Crystal; Theory; Hirshfeld charge on the Hf in the first product [e]; N-H distance (new bond in the second product) [Å]; N-H Mayer bond order (new bond in the second product); Hirshfeld charge on the N in the second product [e]
homogeneous gas reaction Hf(CH₃O)₄ + NH₂ → Hf(CH₃O)₃(HCHO) + NH₃ (abstraction route); ωB97X-D3(BJ); 0.89; 1.01; 1.00; -0.33